Calculated properties

1. Li<sub>4</sub>P<sub>2</sub>O<sub>7</sub> (P-1): G0W0@r²SCAN offset of the lowest direct bandgap above the fundamental bandgap in one-shot GW before excitonic corrections 0.02 eV
2. MgSiO<sub>3</sub> (P-1): G0W0@r²SCAN offset of the lowest direct bandgap above the fundamental bandgap in one-shot GW before excitonic corrections 0.03 eV
3. Mo<sub>2</sub>K<sub>2</sub>O<sub>7</sub> (P-1): G0W0@r²SCAN offset of the lowest direct bandgap above the fundamental bandgap in one-shot GW before excitonic corrections 0.00 eV
4. SnHf<sub>3</sub>O<sub>8</sub> (P2): G0W0@r²SCAN offset of the lowest direct bandgap above the fundamental bandgap in one-shot GW before excitonic corrections 0.14 eV
5. Ca2ZnO3 (Cmc21): G0W0@r²SCAN offset of the lowest direct bandgap above the fundamental bandgap in one-shot GW before excitonic corrections 0.14 eV
6. elpasolite YNaRb<sub>2</sub>F<sub>6</sub>: G0W0@r²SCAN offset of the lowest direct bandgap above the fundamental bandgap in one-shot GW before excitonic corrections 0.00 eV
7. MoLaN<sub>3</sub> (R3c): G0W0@r²SCAN offset of the lowest direct bandgap above the fundamental bandgap in one-shot GW before excitonic corrections 0.37 eV
8. Na<sub>2</sub>O (Fm-3m): G0W0@r²SCAN offset of the lowest direct bandgap above the fundamental bandgap in one-shot GW before excitonic corrections 0.00 eV